Q: What does PBEsol (partly with r²SCAN force constants) + T-matrix and Boltzmann transport give for La on In's site in ZnInGaO4 (R3m) (ordered model, neutral, 1e20 defects/cm³) (remark: the same calculation in r2SCAN missed its lab check; the real, disordered material conducts heat much less well)?
A: The mean defect scattering rate of 1.5 THz phonons is 2.8 ns⁻¹ and the mean defect scattering rate of 2 THz phonons is 21 ns⁻¹.

Task: estimate the PBEsol (partly with r²SCAN force constants) + T-matrix and Boltzmann transport result for As on O's site in monoclinic ZrO2 (P21/c) (threefold O site, charge +5, As relaxed off the site, like an interstitial beside a vacancy, no free-carrier scattering, 1e20 defects/cm³) (remark: the same calculation in r2SCAN missed its lab check on dopants that give free carriers; the defect's scattering is probably a little low; the host's anharmonic force constants fit less well than usual).
Answer: mean defect scattering rate of 1.5 THz phonons 26 ns⁻¹, mean defect scattering rate of 2 THz phonons 170 ns⁻¹, mean defect scattering rate of 3 THz phonons 210 ns⁻¹, mean defect scattering rate of 4 THz phonons 260 ns⁻¹, mean defect scattering rate of 6 THz phonons 300 ns⁻¹ and mean defect scattering rate of 8 THz phonons 310 ns⁻¹

Task: estimate the r²SCAN + T-matrix and Boltzmann transport result for a substitutional P impurity at the O site in monoclinic hafnium dioxide (threefold-coordinated O site, charge state -1, P displaced off-site on relaxation, free-carrier scattering neglected, defect concentration 1×10²⁰ cm⁻³) (remark: this method missed its lab check on dopants that give free carriers; the defect's scattering is probably a little low; the host's anharmonic force constants fit less well than usual).
Answer: mean defect scattering rate of 1.5 THz phonons 5.7 ns⁻¹, mean defect scattering rate of 2 THz phonons 34 ns⁻¹, mean defect scattering rate of 3 THz phonons 81 ns⁻¹, mean defect scattering rate of 4 THz phonons 81 ns⁻¹, mean defect scattering rate of 6 THz phonons 130 ns⁻¹ and mean defect scattering rate of 8 THz phonons 150 ns⁻¹

Task: estimate the HSE06 (partly with r²SCAN force constants) + T-matrix and Boltzmann transport result for a substitutional S impurity at the As site in zinc-blende boron monoarsenide (neutral charge state, 1 unpaired electron, defect concentration 1 × 10²⁰ cm⁻³) (remark: the same calculation in r2SCAN missed its lab check; leaves out scattering by the defect's spin or reorientation; from a small supercell, whose images affect the defect strongly; the force constants are rough).
Answer: mean defect scattering rate of 1.5 THz phonons 0.35 ns⁻¹, mean defect scattering rate of 2 THz phonons 1.1 ns⁻¹, mean defect scattering rate of 3 THz phonons 6.9 ns⁻¹, mean defect scattering rate of 4 THz phonons 27 ns⁻¹, mean defect scattering rate of 6 THz phonons 42 ns⁻¹ and mean defect scattering rate of 8 THz phonons 56 ns⁻¹

Task: estimate the HSE06 (partly with r²SCAN force constants) + T-matrix and Boltzmann transport result for a substitutional C impurity at the In site in wurtzite indium(III) nitride (P63mc) (1×10²⁰ cm⁻³ defects in the +1 charge state, C displaced from the lattice site on relaxation, without phonon–carrier scattering) (remark: the same calculation in r2SCAN missed its lab check on dopants that give free carriers; the defect's scattering is probably a little low; from a small supercell, whose images affect the defect strongly; rough, as an atom is too loosely held to be harmonic).
Answer: mean defect scattering rate of 0.5 THz phonons 1.7 ns⁻¹, mean defect scattering rate of 1 THz phonons 240 ns⁻¹, mean defect scattering rate of 1.5 THz phonons 26 ns⁻¹, mean defect scattering rate of 2 THz phonons 43 ns⁻¹, mean defect scattering rate of 3 THz phonons 96 ns⁻¹ and mean defect scattering rate of 4 THz phonons 110 ns⁻¹

Q: What does HSE06 (partly with r²SCAN force constants) + T-matrix and Boltzmann transport give for a Zn interstitial defect in 4H-carborundum (4H stacking, 1 × 10²⁰ uncharged defects per cubic centimetre) (remark: the same calculation in r2SCAN missed its lab check; from a small supercell, whose images affect the defect strongly)?
A: The mean defect scattering rate of 2 THz phonons is 1.0 ns⁻¹, the mean defect scattering rate of 3 THz phonons is 170 ns⁻¹, the mean defect scattering rate of 4 THz phonons is 170 ns⁻¹, the mean defect scattering rate of 6 THz phonons is 130 ns⁻¹, the mean defect scattering rate of 8 THz phonons is 120 ns⁻¹ and the mean defect scattering rate of 12 THz phonons is 110 ns⁻¹.